{"formula": "Cd6SSe5", "sg": "P3m1", "xc": "HSEsol", "theoretical smallest direct gap [eV]": 1.517}
{"formula": "half-Heusler titanium cobalt antimonide", "case": "at 6 GPa", "xc": "B3LYP", "theoretical smallest direct gap [eV]": 3.012}
{"formula": "HfTiO4", "sg": "Pmn21", "case": "-3% uniaxial strain along [010]", "xc": "RPBE", "theoretical smallest direct gap [eV]": 3.882}
{"formula": "zinc-blende aluminum phosphide", "case": "(110) plane strained biaxially by +1.6%", "xc": "GW (G₀W₀@LDA)", "theoretical smallest direct gap [eV]": 3.455, "lab value": "unstrained AlP (cubic, F-43m): smallest direct gap = 3.6 eV (4.2 K, at Γ point)"}
{"formula": "cassiterite (tin dioxide)", "xc": "PBE0", "theoretical smallest direct gap [eV]": 3.104, "lab value": "band gap = 3.6 eV (bulk)"}
{"formula": "AlInN3Sc", "sg": "P3m1", "xc": "LDA", "theoretical smallest direct gap [eV]": 2.142}
{"formula": "ordered MgS0.5Te0.5", "sg": "P3m1", "xc": "HSE06+D3(BJ)", "theoretical smallest direct gap [eV]": 2.384}
{"formula": "ordered W0.75Mo0.25O3", "sg": "Cm", "case": "+2.4% [100] uniaxial strain", "xc": "HSE06@PBE", "theoretical smallest direct gap [eV]": 3.181}
{"formula": "ordered W0.5Mo0.5O3", "sg": "P4cc", "case": "(001) plane strained biaxially by -0.5%", "xc": "HSE06@PBE", "theoretical smallest direct gap [eV]": 2.504}
{"formula": "smithsonite (ZnCO3)", "sg": "R-3c", "case": "+1% biaxial strain in the (0001) plane", "xc": "PBEsol", "theoretical smallest direct gap [eV]": 4.540}
{"formula": "AlB5N6", "sg": "P-6m2", "xc": "r2SCAN+D4", "theoretical smallest direct gap [eV]": 4.325}
{"formula": "In3N8V3", "sg": "Pm", "xc": "PBEsol", "theoretical smallest direct gap [eV]": 1.353}